[r2SCAN on HSE06 geometries] ordered Hf0.5Zr0.5O2 (No. 7), complex of F replacing O and Y replacing Hf (F_O–Y_Hf), polar orthorhombic phase, Hf and Zr in alternate (001) planes, charge +1, spin 1/2, on the O site with 2 Hf and 1 Zr at a mean 2.11 Å, about C1 symmetry, nucleus: Hf with 7 O at 2.00 to 2.25 Å, 3.13 Å from the atom with the most spin (remark: a lower, rearranged state exists; the isotropic part lacks core polarization): isotropic component of the ¹⁷⁷Hf hyperfine tensor = -6.28 MHz, dipolar ¹⁷⁷Hf hyperfine coupling constant T (A∥ = a_iso + 2T) = 0.23 MHz
[PBEsol on HSE06 geometries] ferroelectric orthorhombic hafnia, complex of Al replacing Hf and a H interstitial (Al_Hf–H_i), charge -1, spin 1/2, about C1 symmetry, nucleus: Hf with 7 O at 2.04 to 2.26 Å, 3.22 Å from the atom with the most spin (remark: hardly checked against measurements for such a metal; this charge is never the stable one; the electron may be partly the host's own; the orbital term is left out, and may be large; the isotropic part lacks core polarization): isotropic component of the ¹⁷⁷Hf hyperfine tensor = 7.82 MHz, dipolar ¹⁷⁷Hf hyperfine coupling constant T (A∥ = a_iso + 2T) = 8.03 MHz
[r2SCAN on HSE06 geometries] hafnon (hafnium silicate), complex of a Si antisite on the Hf site and a Hf vacancy (Si_Hf–V_Hf), charge 0, spin 1, about C1 symmetry, nucleus: Hf with 8 O at 1.99 to 2.37 Å, 2.37 Å from the atom with the most spin (remark: the isotropic part lacks core polarization): isotropic component of the ¹⁷⁷Hf hyperfine tensor = -6.08 MHz, dipolar ¹⁷⁷Hf hyperfine coupling constant T (A∥ = a_iso + 2T) = -0.28 MHz